Computed values

compound, symmetry, case, functional, remark, result
Cu2ZnSiS4, "Pc, No. 7", "antimony on the silicon site, 1 out of 4", HSE06, doubtful: it includes the strain energy of another functional's geometry, substitution energy 2.88 eV
SnTe3, "P4/nmm, No. 129", "(1 0 1) face, 8.3 Å thick", LDA, doubtful: it includes the strain energy of another functional's geometry, surface energy 0.42 J/m2
Cu2SiSe4, "I-42m, No. 121", -, r²SCAN, -, formation energy -0.29 eV/atom
V4Co5, "I4/mmm, No. 139", "(1 1 0) face, 10.7 Å thick", r²SCAN, -, surface energy 3.13 J/m2
AuCoF6, "P-1, No. 2", "ultrathin sheet, thickness of 2 layers", r²SCAN, -, electron affinity 7.33 eV
MgPt5Pd2, I4/mmm, "(100) surface, 7.8 Å film", BEEF-vdW, -, density of states within about 0.2 eV of the Fermi level 1.188 states/eV per atom
Pd6AuZn2, "Fmmm, No. 69", -, PBEsol, -, calculated band gap 0.00 eV
Ti3Rh2In3, P-62m, "neutral In vacancy, 24-atom cell, from the pure elements", r²SCAN, -, formation energy 2.09 eV
SrCrF5, C2/c, "neutral F interstitial, 28-atom cell", HSE06, -, calculated widest gap near the Fermi level 2.417 eV; calculated gap between filled and empty levels 0.443 eV; net spin moment of the cell 11 μB; largest spin moment on one atom 2.553 μB
MgRuNiGa, "F-43m, No. 216", "(1 1 0) face, 10.5 Å thick", PBEsol, -, work function 4.35 eV
NiAgAl2, "P4/mmm, No. 123", "iron on the nickel site, 1 out of 8", r²SCAN, -, density of states within about 0.4 eV of the Fermi level 0.269 states/eV per atom; spin polarisation near the Fermi level -3.83 %; largest spin moment on one atom 1.708 μB
BaMoSbO6, "P312, No. 149", -, r²SCAN, -, formation energy -2.20 eV/atom
Bi5S8, "F-43m, No. 216", "neutral bismuth vacancy defect (6-fold site), periodic cell with 26 atoms", LDA, -, density of states within about 0.4 eV of the Fermi level 0.585 states/eV per atom
ordered Rb0.8K0.2H, "R-3m, No. 166", "(11-20) face, 6.2 Å thick", HSE06, -, calculated band gap 2.91 eV
Ca2LaBiO6, R-3, -, HSE06, -, volume 15.3 Å³/atom
Y5Hf3As8, "R-3m, No. 166", "antimony on the arsenic site (next to 3 Hf and 3 Y), 1 out of 16", TPSS, -, density of states within about 0.4 eV of the Fermi level 0.319 states/eV per atom